DD-PBE0 on HSE06 geometries run on HfO2 in Pca21, vacancy of Hf next to a vacancy of O, charge -3, spin 1/2, on the O site with 3 Hf at a mean 2.10 Å, about C1 symmetry, nucleus: Hf with 6 O at 2.01 to 2.24 Å, 3.5 Å from the atom with the most spin (remark: hardly checked against measurements for such a metal; the electron may be partly the host's own; the orbital term is left out, and may be large; the isotropic part lacks core polarization) finished: isotropic hyperfine coupling constant of ¹⁷⁷Hf = 151 MHz, axial part (A∥ − A_iso)/2 of the ¹⁷⁷Hf hyperfine tensor = 12.7 MHz